Task: estimate the PBEsol result for orthorhombic Rh₃Pt (space group No. 44) (remark: doubtful).
Answer: density 14.88 g/cm³

Task: estimate the PBE result for tetragonal YSc₂AlN₄ (space group No. 123).
Answer: density 4.592 g/cm³, mean distance to the nearest neighbour 2.102 Å, lattice constant a 3.263 Å, lattice constant c 8.893 Å and mean distance from the Al site to its 6 nearest neighbours 2.207 Å

Q: What does PBE give for tetragonal MgVO₂S (space group No. 123)?
A: The density is 3.351 g/cm³, the mean distance to the nearest neighbour is 2.136 Å, the lattice constant a is 3.693 Å, the lattice constant c is 5.061 Å and the mean distance from the Mg site to its 4 nearest neighbours is 2.611 Å.

Q: What does PBEsol give for rhombohedral Co₃Pb₂S₂ (space group No. 166)?
A: The density is 9.657 g/cm³, the mean distance to the nearest neighbour is 2.313 Å, the lattice constant a is 5.396 Å, the lattice constant c is 13.41 Å and the mean distance from the Co site to its 2 nearest neighbours is 2.154 Å.